Formula & Space group & System & Theory & Result & measured \\
\hline
RaTeI & C2/m & - & an independent-particle absorption spectrum (r²SCAN+rVV10, shifted to HSE06's gap) & birefringence at 589 nm 3.753; refractive index at 589 nm 5.14; calculated height of the onset of absorption above the band gap 0.03 eV & - \\
CsMoO$_2$(AsO$_4$) & Fddd & - & an independent-particle absorption spectrum (r²SCAN, shifted to HSE06's gap) & birefringence at 589 nm 0.093; refractive index at 589 nm 1.91; calculated height of the onset of absorption above the band gap 0.27 eV & - \\
LiCa3NbN4 & C2/c & - & an independent-particle absorption spectrum (r²SCAN, shifted to HSE06's gap) & birefringence at 589 nm 0.077; refractive index at 589 nm 2.40; calculated height of the onset of absorption above the band gap 0.92 eV & - \\
NbOBr2 & C2 & - & an independent-particle absorption spectrum (r²SCAN+rVV10, shifted to HSE06's gap) & birefringence at 589 nm 0.649; refractive index at 589 nm 2.60; calculated height of the onset of absorption above the band gap 0.33 eV & - \\
UO2Br2 & Cmmm & - & an independent-particle absorption spectrum (r²SCAN+rVV10, shifted to HSE06's gap) & birefringence at 589 nm 0.265; refractive index at 589 nm 2.02; calculated height of the onset of absorption above the band gap 0.23 eV & - \\
indium oxide fluoride & Pmn2$_1$ & - & an independent-particle absorption spectrum (r²SCAN+rVV10, shifted to HSE06's gap) & birefringence at 589 nm 0.079; refractive index at 589 nm 1.81; calculated height of the onset of absorption above the band gap 0.14 eV & - \\
NaGe$_2$N$_3$ & Cmc2$_1$ & - & an independent-particle absorption spectrum (r²SCAN+rVV10, shifted to HSE06's gap) & birefringence at 589 nm 0.055; refractive index at 589 nm 2.14; calculated height of the onset of absorption above the band gap 0.18 eV & - \\
GeNb$_2$O$_6$ & Cc & - & an independent-particle absorption spectrum (r²SCAN, shifted to HSE06's gap) & birefringence at 589 nm 0.215; refractive index at 589 nm 2.52; calculated height of the onset of absorption above the band gap 0.06 eV & - \\
LiCaTeI & P4/mmm & - & an independent-particle absorption spectrum (r²SCAN+rVV10, shifted to HSE06's gap) & birefringence at 589 nm 0.091; refractive index at 589 nm 2.33; calculated height of the onset of absorption above the band gap 0.02 eV & - \\
Li$_2$B$_2$S$_5$ & Cmcm & - & an independent-particle absorption spectrum (r²SCAN+rVV10, shifted to HSE06's gap) & birefringence at 589 nm 0.467; refractive index at 589 nm 2.17; calculated height of the onset of absorption above the band gap 0.18 eV & - \\
SnWO4 & C2/c & - & an independent-particle absorption spectrum (r²SCAN+rVV10, shifted to HSE06's gap) & birefringence at 589 nm 0.249; refractive index at 589 nm 2.48; calculated height of the onset of absorption above the band gap 0.12 eV & - \\
Ti$_2$O$_3$(TeO$_3$) & P31m & - & an independent-particle absorption spectrum (r²SCAN, shifted to HSE06's gap) & birefringence at 589 nm 0.274; refractive index at 589 nm 2.33; calculated height of the onset of absorption above the band gap 0.34 eV & - \\
NaBeSb & P63/mmc & - & an independent-particle absorption spectrum (r²SCAN+rVV10, shifted to HSE06's gap) & birefringence at 589 nm 0.239; refractive index at 589 nm 4.46; calculated height of the onset of absorption above the band gap 0.64 eV & - \\
Rb$_2$SeBr$_4$ & P4/mmm & - & an independent-particle absorption spectrum (r²SCAN+rVV10, shifted to HSE06's gap) & birefringence at 589 nm 0.612; refractive index at 589 nm 2.06; calculated height of the onset of absorption above the band gap 1.48 eV & - \\
CsSb$_3$Te$_2$ & P$\bar{3}$m1 & - & an independent-particle absorption spectrum (r²SCAN+rVV10, shifted to HSE06's gap) & birefringence at 589 nm 2.202; refractive index at 589 nm 4.67; calculated height of the onset of absorption above the band gap 0.00 eV & - \\
Si$_2$P$_4$O$_3$F$_2$ & P2$_1$ & - & an independent-particle absorption spectrum (r²SCAN+rVV10, shifted to HSE06's gap) & birefringence at 589 nm 0.455; refractive index at 589 nm 2.49; calculated height of the onset of absorption above the band gap 0.05 eV & - \\
Li2ZnGeS4 & Pmn2_1, No. 31 & - & an independent-particle absorption spectrum (r²SCAN, shifted to HSE06's gap) & birefringence at 589 nm 0.038; refractive index at 589 nm 2.24; calculated height of the onset of absorption above the band gap 0.12 eV & - \\
K$_4$SeS & I4$_1$/amd & - & an independent-particle absorption spectrum (r²SCAN, shifted to HSE06's gap) & birefringence at 589 nm 0.000; refractive index at 589 nm 1.86; calculated height of the onset of absorption above the band gap 0.17 eV & - \\
NASICON-type NaTi$_2$(AsO$_4$)$_3$ & - & - & an independent-particle absorption spectrum (r²SCAN, shifted to HSE06's gap) & birefringence at 589 nm 0.001; refractive index at 589 nm 1.88; calculated height of the onset of absorption above the band gap 0.38 eV & - \\
Ca3Ti2ON4 & Immm & - & an independent-particle absorption spectrum (r²SCAN+rVV10, shifted to HSE06's gap) & birefringence at 589 nm 0.152; refractive index at 589 nm 2.71; calculated height of the onset of absorption above the band gap 0.01 eV & - \\
Rb$_4$ZnO$_3$ & P$\bar{1}$ & - & an independent-particle absorption spectrum (r²SCAN+rVV10, shifted to HSE06's gap) & birefringence at 589 nm 0.085; refractive index at 589 nm 1.81; calculated height of the onset of absorption above the band gap 0.09 eV & - \\
claudetite II (diarsenic trioxide) & - & - & an independent-particle absorption spectrum (r²SCAN, shifted to HSE06's gap) & birefringence at 589 nm 0.068; refractive index at 589 nm 1.94; calculated height of the onset of absorption above the band gap 0.26 eV & size of the birefringence 0.14 (claudetite, greatest minus least index), refractive index 1.92 (claudetite, at 589 nm, anisotropic crystal) \\
Li2Ge3ON4 & Cm & - & an independent-particle absorption spectrum (r²SCAN+rVV10, shifted to HSE06's gap) & birefringence at 589 nm 0.035; refractive index at 589 nm 2.12; calculated height of the onset of absorption above the band gap 0.28 eV & - \\
Ba$_7$Be$_2$O$_6$Te$_3$ & R$\bar{3}$m & - & an independent-particle absorption spectrum (r²SCAN, shifted to HSE06's gap) & birefringence at 589 nm 0.033; refractive index at 589 nm 2.16; calculated height of the onset of absorption above the band gap 0.18 eV & - \\
Hg$_2$Sb$_4$O$_5$Br$_4$ & C2/c & - & an independent-particle absorption spectrum (r²SCAN, shifted to HSE06's gap) & birefringence at 589 nm 0.371; refractive index at 589 nm 2.31; calculated height of the onset of absorption above the band gap 0.27 eV & - \\
SrHgTi$_2$O$_6$ & R3 & - & an independent-particle absorption spectrum (r²SCAN, shifted to HSE06's gap) & birefringence at 589 nm 0.110; refractive index at 589 nm 2.51; calculated height of the onset of absorption above the band gap 0.47 eV & - \\
beta-aluminium titanate & Cmcm & - & an independent-particle absorption spectrum (r²SCAN, shifted to HSE06's gap) & birefringence at 589 nm 0.110; refractive index at 589 nm 1.95; calculated height of the onset of absorption above the band gap 0.35 eV & refractive index 2.06 (at 589 nm, greatest principal value) \\
Ge$_2$ICl$_3$ & Cm & - & an independent-particle absorption spectrum (r²SCAN+rVV10, shifted to HSE06's gap) & birefringence at 589 nm 0.568; calculated height of the onset of absorption above the band gap 0.00 eV & - \\
Li4SrSb2 & R-3m & - & an independent-particle absorption spectrum (r²SCAN+rVV10, shifted to HSE06's gap) & birefringence at 589 nm 0.292; refractive index at 589 nm 3.52; calculated height of the onset of absorption above the band gap 1.16 eV & - \\
NbSeCl & R3m & gap: own, wavelength: 589, thickness: 500 & r2SCAN & birefringence at 589 nm 1.971 & - \\
RaSrSi & Pnma & gap: own, wavelength: 589, thickness: 500 & r2SCAN & birefringence at 589 nm 0.367 & - \\
MgSn$_2$WO$_6$ & R3 & - & an independent-particle absorption spectrum (r²SCAN, shifted to HSE06's gap) & birefringence at 589 nm 0.053; refractive index at 589 nm 2.36; calculated height of the onset of absorption above the band gap 0.74 eV & - \\